DFT results

The Si-vacancy pair (Si_Al–v_Al) in aluminum nitride AlN (charge -1, spin 1/2, about C1 symmetry) was studied in HSE06, where its total net spin on aluminum atoms equals 0.01 electrons, its total net spin on nitrogen atoms equals 0.99 electrons and its total net spin on silicon atoms equals 0.00 electrons.
Within HSE06, a Hf-on-Al substitution (Hf_Al) in theta-Al₂O₃ (charge 0, spin 1/2, on the Al site with 6 O at a mean 1.93 Å, about Cs symmetry) is found to have a total net spin on aluminum atoms of 0.21 electrons, a total net spin on hafnium atoms of 0.43 electrons and a total net spin on oxygen atoms of 0.35 electrons.
Al on Y's site next to a vacancy of O in cubic Y2O3 (Ia-3) (charge -1, spin 1/2, on the Y site with 6 O at a mean 2.28 Å, about C1 symmetry) was studied in r2SCAN on HSE06 geometries, where its total net spin on aluminum atoms equals 0.10 electrons, its total net spin on oxygen atoms equals 0.27 electrons and its total net spin on yttrium atoms equals 0.62 electrons.
The Al-vacancy pair (Al_Zr–v_O) in m-O₂Zr (charge 0, spin 1/2, on the O site with 3 Zr at a mean 2.09 Å, about C1 symmetry) was studied in HSE06, where its total net spin on aluminum atoms equals 0.05 electrons, its total net spin on oxygen atoms equals 0.31 electrons and its total net spin on zirconium atoms equals 0.64 electrons.
Within r2SCAN on HSE06 geometries, the Al-N pair (Al_Zr–N_O) in hafnium zirconium oxide HfZrO₄ (Pc) (polar orthorhombic phase, Hf and Zr in alternate (001) planes, charge +1, spin 1/2, on the O site with 1 Hf and 2 Zr at a mean 2.11 Å, about C1 symmetry) is found to have a total net spin on aluminum atoms of -0.01 electrons, a total net spin on hafnium atoms of 0.00 electrons, a total net spin on nitrogen atoms of 0.80 electrons, a total net spin on oxygen atoms of 0.19 electrons and a total net spin on zirconium atoms of 0.01 electrons.
Within r2SCAN on HSE06 geometries, the Al-Li pair (Al_Zn–Li_Zn) in monoclinic indium gallium zinc oxide InGaZnO₄ (P2/m) (Ga and Zn ordered in rows, charge +1, spin 1/2, about C1 symmetry) is found to have a total net spin on aluminum atoms of 0.00 electrons, a total net spin on gallium atoms of -0.02 electrons, a total net spin on indium atoms of 0.00 electrons, a total net spin on lithium atoms of -0.01 electrons, a total net spin on oxygen atoms of 1.01 electrons and a total net spin on zinc atoms of 0.01 electrons.
Within HSE06, the Al-Zn pair (Al_Ga–Zn_Ga) in gallium nitride GaN (charge 0, spin 1/2, about C1 symmetry) is found to have a total net spin on aluminum atoms of 0.00 electrons, a total net spin on gallium atoms of -0.03 electrons, a total net spin on nitrogen atoms of 0.99 electrons and a total net spin on zinc atoms of 0.04 electrons.
Within PBEsol on HSE06 geometries, the Al-Al pair (Al_B–Al_B) in hexagonal BN (at the measured lattice, charge +1, spin 1/2, about C2 symmetry) is found to have a total net spin on aluminum atoms of 0.01 electrons, a total net spin on boron atoms of 0.04 electrons and a total net spin on nitrogen atoms of 0.95 electrons.
The Al-Zn pair (Al_In–Zn_In) in cubic In₂O₃ (charge 0, spin 1/2, on the In site with 6 O at a mean 2.18 Å and the In site with 6 O at a mean 2.19 Å, about C1 symmetry) was studied in r2SCAN on HSE06 geometries (remark: a lower, rearranged state exists), where its total net spin on aluminum atoms equals -0.01 electrons, its total net spin on indium atoms equals -0.02 electrons, its total net spin on oxygen atoms equals 1.02 electrons and its total net spin on zinc atoms equals 0.01 electrons.
The Al-Mg pair (Al_Si–Mg_Si) in β-N₄Si₃ (charge 0, spin 1/2, about C1 symmetry) was studied in HSE06, where its total net spin on aluminum atoms equals 0.00 electrons, its total net spin on magnesium atoms equals 0.00 electrons, its total net spin on nitrogen atoms equals 1.01 electrons and its total net spin on silicon atoms equals -0.01 electrons.
Within r2SCAN on HSE06 geometries, Al on Sn's site next to Ga on Sn's site in rutile SnO2 (P42/mnm) (charge -1, spin 1/2, about Cs symmetry) is found to have a total net spin on aluminum atoms of -0.01 electrons, a total net spin on gallium atoms of -0.01 electrons, a total net spin on oxygen atoms of 1.03 electrons and a total net spin on tin atoms of -0.01 electrons.
Within HSE06, the Al-W pair (Al_Hf–W_Hf) in monoclinic HfO₂ (charge 0, spin 1/2, about C1 symmetry) is found to have a total net spin on aluminum atoms of 0.00 electrons, a total net spin on hafnium atoms of 0.03 electrons, a total net spin on oxygen atoms of 0.21 electrons and a total net spin on tungsten atoms of 0.75 electrons.
The Al-Ga pair (Al_Si–Ga_Si) in α-quartz O₂Si (P3₂21) (charge -1, spin 1/2, about C1 symmetry) was studied in DD-PBE0 on HSE06 geometries, where its total net spin on aluminum atoms equals -0.01 electrons, its total net spin on gallium atoms equals -0.01 electrons, its total net spin on oxygen atoms equals 1.01 electrons and its total net spin on silicon atoms equals 0.00 electrons.